Computed values

## CH(ad) + O(ad) → C(ad) + OH(ad) on (10-11)-oriented Ru
harmonic transition-state theory on r2SCAN+rVV10//rev-vdW-DF2 results
remark: the same calculation in rev-vdW-DF2 missed its lab check on barriers
base-10 logarithm of the per-site forward rate constant in s⁻¹ at 200 °C and unit coverages: -6.1
base-10 logarithm of the per-site forward rate constant in s⁻¹ at 300 °C and unit coverages: -2.7
base-10 logarithm of the per-site forward rate constant in s⁻¹ at 400 °C and unit coverages: -0.3
log10 k<sub>b</sub> (s⁻¹ per site, unit coverages) at 300 °C: 0.5

## hydrogen abstraction from NH<sub>3</sub>* by acac*, yielding NH<sub>2</sub>* and Hacac*, on Mo(111), Hacac: acetylacetone (enol), acac: acetylacetonate
harmonic transition-state theory on r2SCAN+rVV10//rev-vdW-DF2 results
remark: the same calculation in rev-vdW-DF2 missed its lab check on barriers
base-10 logarithm of the per-site forward rate constant in s⁻¹ at 200 °C and unit coverages: 1.2
base-10 logarithm of the per-site forward rate constant in s⁻¹ at 300 °C and unit coverages: 3.0
base-10 logarithm of the per-site forward rate constant in s⁻¹ at 400 °C and unit coverages: 4.3
log10 k<sub>b</sub> (s⁻¹ per site, unit coverages) at 300 °C: 6.9

## reaction Rh(acac)3* → Rh(CH3C(O)CHC(CH2)O)(acac)2* + H* on Rh(111) precovered with 3.8 NH per nm², 1.57 nm² cell, acac: acetylacetonate
harmonic transition-state theory on r2SCAN+rVV10//rev-vdW-DF2 results
remark: the same calculation in rev-vdW-DF2 missed its lab check on clean surfaces' barriers; the slab's lower magnetic state isn't used; may be too fast, as any rise to the separated fragments isn't counted
log10 k<sub>f</sub>(200 °C) in s⁻¹: 9.6
log10 k<sub>f</sub>(300 °C) in s⁻¹: 10.4
log10 k<sub>f</sub>(400 °C) in s⁻¹: 10.9

## *CHC → *C2 + *H over Ir(211)
harmonic transition-state theory on RPBE//rev-vdW-DF2 results
log10 k<sub>f</sub>(200 °C) in s⁻¹: 2.4
log10 k<sub>f</sub>(300 °C) in s⁻¹: 4.3
log10 k<sub>f</sub>(400 °C) in s⁻¹: 5.6
log10 k<sub>b</sub> (s⁻¹ per site, unit coverages) at 300 °C: 5.4